{"compound": "surface-fluorinated monoclinic ZrO2(-111) (F coverage: 18.0 atoms/nm²)", "system": "reaction ZrI3* + F* → Zr vacancy + ZrFI3(g) at a top Zr atom (originally bonded to already come out onto the surface, 6.4 Å from its site, and has 6 F), in a rebuilt form of the surface, 1.33 nm² cell", "method": "rev-vdW-DF2//r2SCAN+rVV10", "remark": "not checked against measurements; the surface has many rebuilt forms, and lower ones may exist; the surface is metastable, as it has a lower form", "energy to desorb the etch product [eV]": 1.88}
{"compound": "InMe3 adsorbed on amorphous Si2N2O with 1.7 NH2, 3.4 OH and 3.4 NH per nm²", "system": "coverage 0.85 per nm², intact", "method": "HSE06-D3//r2SCAN+rVV10", "remark": "not checked against measurements; one small patch, and a learned potential made the glass; the surface is metastable, as it has a lower form", "electronic adsorption energy ΔE_ads, exothermic negative [eV]": -1.07}
{"compound": "zinc-blende Ge0.5Si0.5", "system": "Ag_Si", "method": "r2SCAN", "remark": "the spin is unsure", "number of unpaired electrons in the +1 charge state": 0.0, "number of unpaired electrons in the 0 charge state": 1, "number of unpaired electrons in the -1 charge state": 0.0, "number of unpaired electrons in the -2 charge state": 1, "local magnetic moment on the Ag atom in charge state 0, within its PAW sphere [μ_B]": 0.11, "local magnetic moment on the Ag atom in charge state -2, within its PAW sphere [μ_B]": 0.12}
{"compound": "rutile TiO2 with 3 Sn for Ti in 8 formula units", "system": "one quasi-random cell, stress-free, space group Imm2", "method": "r2SCAN+rVV10", "remark": "not checked against measurements; functionals give different space groups", "effective CN of Sn atoms": 6, "largest Sn displacement magnitude u_max from ideal positions [angstrom]": 0.05, "largest O displacement magnitude u_max from ideal positions [angstrom]": 0.11}
{"compound": "reactant complex of the gas-phase reaction Hf(CH3O)3Cp + B(OH)(OSiH3)2 → Hf(OB(OSiH3)2)(CH3O)2Cp + CH3OH", "system": "singlet; second reactant: a molecular model of boron's hydroxyl; surface modeled: silica", "method": "ωB97M-V//ωB97X-D3(BJ)", "remark": "not checked against measurements", "H − H(separated reactants) at 298 K [kJ mol⁻¹]": -84.4}
{"compound": "gas-phase dissociative ionization e⁻ + TaF5(thf) → TaF4(thf) + F⁺ + 2 e⁻", "system": "thf: tetrahydrofuran", "method": "PBE0-D3(BJ)//ωB97X-D3(BJ)", "remark": "not checked against measurements", "E_th (thermochemical, 0 K) [eV]": 23.63}
{"compound": "Al3Hf", "space_group": "I4/mmm", "system": "Hf vacancy, D022 structure", "method": "PBEsol", "remark": "the same calculation in r2SCAN missed its lab check on diffusion in compounds", "in-plane migration energy E_m (⊥ c) [eV]": 2.75, "basal-plane diffusion activation energy Q, E_f + E_m, stoichiometric composition at 300 °C [eV]": 4.71}
{"compound": "wurtzite GaN", "system": "F_i–Li_Ga center, in its lowest form at each charge", "method": "DD-r2SCAN", "remark": "the pair may not be bound; not checked against measurements", "charge-state transition level (2−/3−) referenced to the VBM [eV]": 2.66, "∂(ε(-2/-3) − E_VBM)/∂P [meV/GPa]": 9, "rate of change with pressure of E_C − E_T for the (-2/-3) level [meV/GPa]": 28}